First-principles data

## CsCl-type MnPd, Si-for-Pd substitution (SiPd), sublattice concentration 1/16
PBEsol results
substitution energy: 0.40 eV

## cubic Ti<sub>6</sub>Pt<sub>7</sub>Al<sub>16</sub> in #225, Hf-for-Ti substitution (HfTi), sublattice concentration 1/6
rMS-RPBEl results
remark: doubtful: it includes the strain energy of another functional's geometry
substitution energy: -0.29 eV

## hexagonal ordered MoS<sub>0.5</sub>Te<sub>1.5</sub> in #187, W-for-Mo substitution (WMo) (site 1 of 3), sublattice concentration 1/12
rVV10 results
substitution energy: 0.23 eV

## Ti6PdBi in Pm-3, Pb substituting for Bi, 1 in 4
PBEsol results
substitution energy: 0.26 eV

## orthorhombic CaBiO<sub>2</sub>I in #63, F-for-O substitution (FO), sublattice concentration 1/12
HSE06 results
remark: doubtful: it includes the strain energy of another functional's geometry
substitution energy: 0.62 eV

## Nb3In in Pm-3n, Zr substituting for Nb, 1 in 24
r2SCAN+SOC results
remark: doubtful: it includes the strain energy of another functional's geometry
substitution energy: -0.23 eV

## full-Heusler LiRhGa<sub>2</sub>, Ir-for-Rh substitution (IrRh), sublattice concentration 1/8
HSE06 results
substitution energy: 0.33 eV

## ReSeTe, S-for-Se substitution (SSe) (site 1 of 2) in a sheet, sublattice concentration 1/12
PBEsol results
substitution energy: -0.40 eV

## cubic Hf<sub>3</sub>N<sub>4</sub> in #220, Cr-for-Hf substitution (CrHf), sublattice concentration 1/12
r2SCAN+rVV10 results
substitution energy: 4.45 eV

## monoclinic Hf<sub>4</sub>CoBi<sub>2</sub> in #15, Ir-for-Co substitution (IrCo), sublattice concentration 1/4
vdW-DF2 results
remark: doubtful: it includes the strain energy of another functional's geometry
substitution energy: -1.04 eV

## Cu3Au-type MnNi<sub>3</sub>, Li-for-Ni substitution (LiNi), sublattice concentration 1/24
SevenNet-0 (machine-learned potential) results
substitution energy: 0.31 eV

## La2NiRuO6 in P21/c, Fe substituting for Ni, 1 in 4
HSE06 results
remark: doubtful: it includes the strain energy of another functional's geometry
substitution energy: -0.30 eV

## monoclinic Pd<sub>6</sub>CuAs in #12, Au-for-Cu substitution (AuCu), sublattice concentration 1/4
r2SCAN+SOC results
remark: doubtful: it includes the strain energy of another functional's geometry
substitution energy: 0.92 eV

## hexagonal CaCuSb in #194, Te-for-Sb substitution (TeSb), sublattice concentration 1/8
PET-MAD-S 1.6 (machine-learned potential) results
substitution energy: -0.44 eV

## β′-MoO3 in P21/c, Ni substituting for Mo (site 1 of 2), 1 in 8
PBEsol results
substitution energy: 9.74 eV

## Ti<sub>5</sub>Al<sub>2</sub>C<sub>3</sub> MAX phase, Cr-for-Al substitution (CrAl), sublattice concentration 1/8
PBEsol results
substitution energy: 2.41 eV